According to r2SCAN+rVV10, GaHTe [Cm, no. 8] has an in-plane me* of 0.27 m0, an electron effective mass mn* (density of states) of 0.93 m0, a NC (300 K) of 2.3e+19 cm^-3, an energy separation to the next conduction band of 0.42 eV, an effective mass (holes) of 2.0 m0 and an in-plane mh* of 2.2 m0. At the r²SCAN level, Mg3Rh2P2 [Pbcm] shows an average volume per atom of 16.3 Å³/atom. According to r²SCAN, Rh5CuAl6 [Immm] has a Rh-4d N(EF) per eV per Rh atom of 0.37, a Cu-3d N(EF) per eV per Cu atom of 0.11 and an Al-3p N(EF) per eV per Al atom of 0.18. According to r2SCAN+rVV10, C6H20N3O8P [P21] has an energy separation between the two highest valence bands of 0.00 eV. At the r²SCAN level, Ti2CrRu [P4/mmm] shows an average volume per atom of 14.5 Å³/atom. At the r2SCAN+U+rVV10 level, Cl6IMnRb [Cm, no. 8] shows an energy above the hull (EAH) of 129 meV/atom, a crystallographic density Dx of 3.03 g cm⁻³ and a formation energy with SOC of -1.083 eV/atom. At the r²SCAN level, BaBiNaO6Zr [F-43m, no. 216] shows an electron effective mass of 0.36 m0. At the r2SCAN+rVV10 level, Se2Te5Y5 [C2/m, no. 12] shows a DOS at EF with SOC of 0.16 per eV per atom. According to r²SCAN, intermetallic PaCoAu [Cmcm, no. 63] has a reflectivity for light of wavelength 450 nm of 54 %, a reflectivity for light of wavelength 550 nm of 54 %, a reflectivity for light of wavelength 633 nm of 52 % and a reflectivity for light of wavelength 650 nm of 53 %. According to r²SCAN, Ca2Rh3IrGe4 (calcium rhodium iridium germanide) [P-4m2, no. 115] has an ε1 at 633 nm of 1.5 and an ε″(633 nm) of 16. At the r²SCAN level, La2Ni3InGe4 (lanthanum nickel indium germanide) [P-4m2, no. 115] shows a NN Ni–Ge separation of 2.38 angstrom, a NN In–Ge separation of 2.66 angstrom and a NN La–Ge separation of 3.19 angstrom. At the r²SCAN level, ScHf [P-6m2] shows a bare plasma frequency ωpl of 3.46 eV, a root mean square (RMS) electron velocity on the Fermi surface of 3.09 ×10⁵ m/s, a ρ0 × λ of 13.5 ×10⁻¹⁶ Ω m², a plasma frequency along the direction where it is lowest of 3.44 eV, a largest intraband plasma frequency of 3.50 eV and a ρ0λ along the best axis of 12.8 ×10⁻¹⁶ Ω m². According to r2SCAN+rVV10, AsCl4Hg3InS [P6_3mc, no. 186] has an electric field gradient Vzz at In of 8.29 ×10²¹ V/m², an In quadrupolar asymmetry parameter ηQ of 0.00, a magnitude of the In quadrupole coupling constant of 155 MHz, a frequency of the uppermost In NQR line of 25.8 MHz, an electric field gradient Vzz at As of -4.56 ×10²¹ V/m² and an As quadrupolar asymmetry parameter ηQ of 0.00. At the r²SCAN level, intermetallic TaPd5Zn [P4/mmm, no. 123] shows an ε1 at 633 nm of 25 and an ε″(633 nm) of 35. According to r²SCAN, Sc6P3TeS2 [C2/m] has a mean Bader charge on scandium atoms of 1.66 e, a mean Bader charge on phosphorus atoms of -1.90 e, a mean Bader charge on tellurium atoms of -1.28 e and a mean Bader charge on sulfur atoms of -1.50 e. At the r²SCAN level, Zr4NiGe (zirconium nickel germanide) [P4/mcc, no. 124] shows an average Bader volume per Zr atom of 18.6 Å^3, an average Bader volume per Ni atom of 19.2 Å^3 and an average Bader volume per Ge atom of 22.2 Å^3.